FePtNi(11-20) slab (P3m1, no. 156), film 5.3 angstroms in thickness; PET-OMat-S (machine-learned potential); surface energy 2.18 J/m²